Computed values

1. GaSe, doped with 10^17 cm⁻³ Cd, grown at 750 °C with anion share 1: VASP (PBEsol) log10 of the p-type carrier density in 1/cm³ 16.91, log₁₀ of the charge carried by compensating defects in e per cm³ 15.99, log10 dopant solubility [cm^-3] 17.95, supersaturation expressed as a chemical potential difference -0.204 eV
2. Ta-doped WS₂ (10^19.5 cm⁻³) grown at 900 °C with an anion share of 0: VASP (PBEsol with hybrid band edges) log10 of the p-type carrier density in 1/cm³ 18.14, supersaturation expressed as a chemical potential difference -0.615 eV
3. magnesium-doped CuAlO₂ with a dopant concentration of 10^19.6 cm⁻³, grown at 350 °C with anion and copper shares of 1 and 1 respectively: our DFT code (r2SCAN) log10 of the p-type carrier density in 1/cm³ 17.10, acceptor ionisation energy 0.541 eV, supersaturation expressed as a chemical potential difference -0.364 eV
4. CuI, doped with 10^18 cm⁻³ Na, grown at 250 °C with anion share 0.7: VASP (PBEsol with hybrid band edges) log10 of the p-type carrier density in 1/cm³ 18.75, acceptor ionisation energy 0.150 eV, log₁₀ of the charge carried by compensating defects in e per cm³ 17.16, log10 dopant solubility [cm^-3] 16.31, supersaturation expressed as a chemical potential difference 0.175 eV
5. As-doped ZnTe (10^16.7 cm⁻³) grown at 700 °C with an anion share of 0.6: VASP (PBEsol with hybrid band edges) log10 of the p-type carrier density in 1/cm³ 16.72, acceptor ionisation energy 0.0495 eV, supersaturation expressed as a chemical potential difference -0.579 eV
6. ZnTe:P,S ([P] = 10^17.26 cm⁻³, [S] = 10^17.5 cm⁻³) grown at 1000 °C with anion share 0.2: VASP (PBEsol) log10 of the p-type carrier density in 1/cm³ 18.46, log₁₀ of the charge carried by compensating defects in e per cm³ 14.44, log10 dopant solubility [cm^-3] 20.35, supersaturation expressed as a chemical potential difference -0.825 eV
7. Ge grown at 575 °C and doped with Ga to 10^19.8 cm⁻³: VASP (PBEsol with hybrid band edges) log10 of the p-type carrier density in 1/cm³ 19.80, supersaturation expressed as a chemical potential difference -0.284 eV
8. zinc-doped GaSb containing 10 mol% GaAs, with a dopant concentration of 10^19.85 cm⁻³, after growth in 10^−1 bar of hydrogen at 500 °C and anion share 0.7 followed by annealing at 400 °C: VASP (PBEsol with hybrid band edges) log10 of the p-type carrier density in 1/cm³ 19.85, acceptor ionisation energy 0.0118 eV, log₁₀ of the charge carried by compensating defects in e per cm³ 15.48, supersaturation expressed as a chemical potential difference -0.137 eV
9. silicon containing 10^20 boron atoms per cm³, grown in a 10^−2.5 bar hydrogen atmosphere at 900 °C and then heat-treated at 400 °C: our DFT code (r2SCAN) log10 of the p-type carrier density in 1/cm³ 20.00, supersaturation expressed as a chemical potential difference 0.159 eV
10. diamond (C) containing 10^19.7 B atoms/cm³ after growth at 1700 °C: our DFT code (r2SCAN) log10 of the p-type carrier density in 1/cm³ 18.85, log10 dopant solubility [cm^-3] 20.28, supersaturation expressed as a chemical potential difference -0.534 eV
11. aluminum-doped 4H-SiC with a doping concentration of 10^19.3 cm⁻³, grown at 1350 °C, an anion share of 0.6 and a hydrogen pressure of 10^−1 bar: VASP (PBEsol with hybrid band edges) (remark: hydrogen from H2 or its compound with the anion, whichever gives it the lower chemical potential) log10 of the p-type carrier density in 1/cm³ 16.59, acceptor ionisation energy 0.354 eV, log₁₀ of the charge carried by compensating defects in e per cm³ 17.16, supersaturation expressed as a chemical potential difference 0.266 eV
12. As-doped CdTe (10^17.75 cm⁻³) grown at 1000 °C with an anion share of 0.2: VASP (PBEsol) log10 of the p-type carrier density in 1/cm³ 17.69, log₁₀ of the charge carried by compensating defects in e per cm³ 16.45, supersaturation expressed as a chemical potential difference -0.836 eV
13. Si with 39% Ge, doped with 10^19.33 cm⁻³ Ga, grown at 450 °C: VASP (PBEsol) log10 of the p-type carrier density in 1/cm³ 19.33, log10 dopant solubility [cm^-3] 19.74, supersaturation expressed as a chemical potential difference -0.0895 eV
14. (Zn, P)-codoped Si (N_Zn = 10^16.95 cm⁻³, N_P = 10^16.56 cm⁻³, T_growth = 1015 °C): our DFT code (r2SCAN) log10 of the p-type carrier density in 1/cm³ 16.71, supersaturation expressed as a chemical potential difference 0.128 eV
15. zinc-doped InAs with a dopant concentration of 10^20.37 cm⁻³, annealed at 400 °C after growth at 700 °C, an anion share of 1 and a hydrogen partial pressure of 10^−1 bar: VASP (PBEsol) log10 of the p-type carrier density in 1/cm³ 20.36, acceptor ionisation energy 0.0153 eV, supersaturation expressed as a chemical potential difference 0.0210 eV
16. phosphorus-doped CuGaSe₂ with a dopant concentration of 10^16.5 cm⁻³, grown at 350 °C with anion and copper shares of 1 and 1 respectively: VASP (PBEsol) log10 of the p-type carrier density in 1/cm³ 20.65, acceptor ionisation energy 0.0408 eV, log₁₀ of the charge carried by compensating defects in e per cm³ 16.9, supersaturation expressed as a chemical potential difference 0.0255 eV
17. SnS, doped with 10^19 cm⁻³ Na, grown at 700 °C with anion share 1 and 10^−2.5 bar of hydrogen, annealed at 275 °C: VASP (PBEsol with hybrid band edges) (remark: hydrogen from H2 or its compound with the anion, whichever gives it the lower chemical potential) log10 of the p-type carrier density in 1/cm³ 19.89, acceptor ionisation energy 0.00140 eV, log10 dopant solubility [cm^-3] 20.55, supersaturation expressed as a chemical potential difference -0.499 eV
18. zinc-doped GaSb with a dopant concentration of 10^19.38 cm⁻³, annealed at 400 °C after growth at 400 °C, an anion share of 0.6 and a hydrogen partial pressure of 10^−1 bar: our DFT code (r2SCAN) log10 of the p-type carrier density in 1/cm³ 19.38, acceptor ionisation energy 0.0106 eV, supersaturation expressed as a chemical potential difference -0.564 eV
19. Li-doped SnSe (10^17 cm⁻³) grown at 700 °C with an anion share of 1: VASP (PBEsol with hybrid band edges) log10 of the p-type carrier density in 1/cm³ 19.75, log₁₀ of the charge carried by compensating defects in e per cm³ 15.94
20. WS2 with 50% WSe2, doped with 10^18 cm⁻³ P and 10^19.1 cm⁻³ F, grown at 600 °C with anion share 0.7: VASP (PBEsol with hybrid band edges) log10 of the p-type carrier density in 1/cm³ 16.99, supersaturation expressed as a chemical potential difference 1.40 eV
21. Ge with 40% Si, doped with 10^18.6 cm⁻³ Ga, grown at 900 °C: VASP (PBEsol with hybrid band edges) log10 of the p-type carrier density in 1/cm³ 18.60, supersaturation expressed as a chemical potential difference -0.761 eV
22. GaAs:Mg,O ([Mg] = 10^17 cm⁻³, [O] = 10^15 cm⁻³) grown at 400 °C with anion share 0: VASP (PBEsol) log10 of the p-type carrier density in 1/cm³ 17.00, supersaturation expressed as a chemical potential difference 1.06 eV
23. phosphorus-doped ZnTe with a dopant concentration of 10^20.2 cm⁻³, annealed at 500 °C after growth at 825 °C, an anion share of 1 and a hydrogen partial pressure of 10^−1 bar: VASP (PBEsol with hybrid band edges) log10 of the p-type carrier density in 1/cm³ 19.63, log10 dopant solubility [cm^-3] 18.19, supersaturation expressed as a chemical potential difference 0.719 eV
24. Be-doped BAs (10^19 cm⁻³) grown at 900 °C with an anion share of 0.2: VASP (PBEsol) log10 of the p-type carrier density in 1/cm³ 19.00, acceptor ionisation energy 0.0454 eV, supersaturation expressed as a chemical potential difference -0.384 eV